Simulation summary

Crystal; Symmetry; System; Functional; Computed bandgap [eV]
RbK5P2; P3m1; (11-20) surface plane, 11.3 Å slab; r2SCAN+D3(BJ)-ATM; 0.3